{"formula": "InAlNSb", "sg": "P3m1", "case": "neutral Sb-on-Al antisite, 36-atom cell", "xc": "GGA-PBEsol", "N(E) within ~0.4 eV of EF [states/eV per atom]": 0.268}